Simulation summary

[r2SCAN] Ti₂CAs in P6₃/mmc, (10-10) slab: surface energy = 1.4 J/m^2
[r2SCAN] Zn2TeS in I-42d, temperature: 300: largest principal value of the r2SCAN BTE lattice thermal conductivity tensor at 300 K = 14.49 W/m-K, average lattice thermal conductivity κ_L at 300 K without isotope scattering (Boltzmann transport equation, r2SCAN) = 15.24 W/m-K, fractional four-phonon contribution to the inverse lifetime of heat-carrying phonons at 300 K from Boltzmann transport theory at the r2SCAN level = 19.0 %, κ-weighted median phonon MFP (r2SCAN, BTE, 300 K) = 223.9 nm, κ_L along a at 300 K (BTE, r2SCAN) = 14.18 W/m-K, BTE-calculated b-direction phonon thermal conductivity κ_ph at 300 K in r2SCAN = 14.18 W/m-K
[r2SCAN] AlTi3N2 in P63/mmc, (10-10) surface: work function φ = 3.6 eV
[r2SCAN+DMFT at 600 K with a fixed double counting] SrMnSb₂ in P4/nmm (remark: with mostly assumed scattering, and sensitive to the k-mesh): S²σ (paramagnetic, DMFT, T = 600 K) = 3.8 μW/(cm K²)
[r2SCAN] KAg₂SbS₄ in I222, spin polarization neglected: calculated density = 4.09 g/cm³, E_coh = 3.11 eV/atom
[r2SCAN+rVV10] Pd₂Se₃ in Pbcn: magnetic moment = 0.0 μ_B/atom
[PBEsol] SrCeO₃ in Pnma: magnetic moment = 0.0 μ_B/atom
[HSE06] SrCu₂O₃ in Cmmm, temperature: 300 (remark: without scattering by spins): HSE06 BTE lattice thermal conductivity κ_L in the best-conducting direction at 300 K = 10.58 W/m-K, isotopically pure mean κ_L at 300 K (HSE06, BTE) = 7.73 W/m-K, lattice contribution to the a-axis thermal conductivity at 300 K (HSE06 + BTE) = 10.58 W/m-K, lattice thermal conductivity along the b axis at 300 K from the Boltzmann transport equation with HSE06 = 8.26 W/m-K, HSE06 lattice thermal conductivity κ_lat in the c direction at 300 K from the phonon Boltzmann equation = 4.22 W/m-K
[r2SCAN+rVV10] TiGaGe in Cmcm: ratio of the second-largest to the largest principal plasma energy = 0.99, solar-weighted absorptance of a planar surface = 45 %, daylight transmittance at a film thickness of 10 nm = 18 %, plasmonic quality factor −ε_1/ε_2 at 633 nm = 0.00, optical reflectance for 633 nm light = 51 %, absolute reflectance anisotropy between polarizations at 633 nm = 12 points
[r2SCAN+U] Cu6Mn9O20 in C2/m: calculated E_gap = 0.1 eV
[Boltzmann equation in r2SCAN] LiGe₃SbTe₅ in R3m: fraction of the phonon thermal conductivity carried by interband tunneling at 300 K (r2SCAN BTE) = 27.79 %, ratio of κ_L in the most conductive direction to that in the least conductive at 300 K (Boltzmann transport, r²SCAN) = 3.26, smallest principal value of the lattice thermal conductivity tensor at 300 K calculated with the r²SCAN functional = 0.342 W/m-K, average phonon broadening relative to mode frequency at 300 K from the BTE with the r2SCAN functional = 7.24 %, κ_l,avg (300 K, phonon BTE, r2SCAN) = 0.86 W/m-K
[r2SCAN+rVV10] ZnSb₂ in I4₁22: κ-weighted median phonon MFP (r2SCAN, BTE, 300 K) = 38.6 nm, fractional four-phonon contribution to the inverse lifetime of heat-carrying phonons at 300 K from Boltzmann transport theory at the r2SCAN level = 12.0 %
[HSE06] PbSc2Te4 in Pnma: calculated E_gap = 1.2 eV
[r2SCAN] Sc3Sb2Se in P-3m1, (01-12) surface: surface energy = 0.5 J/m^2
[r2SCAN] La₃IrSn in Pnma: bulk modulus = 54 GPa
[linear response in r2SCAN] Li₅Ba₃Cd₂ in P4/mbm: electron-phonon interaction constant λ = 0.54